First-principles data

- loss of one H atom from adsorbed HCHO to the Rh(100) surface, leaving HCO* and H*: rev-vdW-DF2 (remark: this method missed its lab check) Ea from the adsorbed reactant 0.10 eV, transition-state energy referenced to the vapor-phase reactant -1.41 eV
- OH-terminated 4H-SiC(0001), one OH per outermost Si atom, ordered monolayer of the aminosilane C16H34F3NSi (O-H* + R-SiMe2(NMe2) → O-SiMe2R* + HNMe2, R = 12,12,12-trifluorododecyl), 2.04 molecules per nm², 1 per cell: rev-vdW-DF2 (remark: this kind of calculation missed its lab check; on the hexagonally stacked one of this polytype's two terraces; such tilts were far too large; the reference surface relaxed to a lower form) tail-group tilt (from surface normal) 66 deg